Simulation summary

At the r2SCAN + SOC level, rhombohedral AlS21Si3Y9 (space group R3, no. 146) shows a spin splitting of the valence band of 14 meV, an α (VB spin splitting) of 0.15 eV Å and a CB spin splitting of 0.00 meV. At the r2SCAN + SOC level, monoclinic Se6Sn2Ti (space group C2/m, no. 12) shows a spin splitting of the valence band of 0.00 meV, an α (VB spin splitting) of 0.00 eV Å, a CB spin splitting of 0.00 meV and a CB spin-splitting coefficient α of 0.00 eV Å. According to r2SCAN + SOC, delafossite AgO2Sc (space group R-3m, no. 166) has a spin splitting of the valence band of 0.00 meV, an α (VB spin splitting) of 0.00 eV Å, a CB spin splitting of 0.00 meV and a CB spin-splitting coefficient α of 0.00 eV Å. At the r2SCAN + SOC level, orthorhombic Mo2O11P2 (space group Pnma, no. 62) shows a spin splitting of the valence band of 0.00 meV, an α (VB spin splitting) of 0.00 eV Å, a CB spin splitting of 0.00 meV and a CB spin-splitting coefficient α of 0.00 eV Å.